Mn2F7 in C2/m by r²SCAN+U -> nearest neighbours (Mn–F) 1.75 Å
Y4BiSb3 in Pm-3m by r²SCAN+rVV10 -> nearest neighbours (Y–Bi) 3.11 Å, nearest neighbours (Y–Sb) 3.11 Å
ScNiRhPt in Pmmm, orthorhombic by r2SCAN meta-GGA -> electrons per atom (filled shells, Pt 5d) 9.0, band centre from the Fermi level (filled shells, Pt 5d) -3.55 eV
Mn3GeC in I4/mcm, tetragonal by r2SCAN meta-GGA -> absorption of a small sphere in water (400 to 700 nm) 14 μm²/μm³, absorption of a small sphere in water (700 to 1350 nm) 4.1 μm²/μm³
KAgSiAs2 in Cmme, orthorhombic by r²SCAN+rVV10 -> band centre from the valence band top (filled shells, As 4s) -10.57 eV, electrons per atom (filled shells, As 4p) 3.9, band centre from the valence band top (filled shells, As 4p) -2.85 eV
Y5Co5Ga in Cmcm by r2SCAN meta-GGA -> log moment slope with log volume 1.63, hydrostatic bulk modulus 76.5 GPa
Ag2Au6Sn in C2/m by r2SCAN meta-GGA -> unscreened plasma energy of free electrons 6.87 eV, least unscreened plasma energy over polarisations 6.51 eV, plasmonic quality −ε1/ε2 at 633 nm 1.5, sunlight absorbed by an opaque piece 23 %, daylight through a 10 nm film 35 %, width of hyperbolic range 0.00 eV
Y4Mg3Au10 in Cmce, orthorhombic by r2SCAN meta-GGA -> volume 20.2 Å³/atom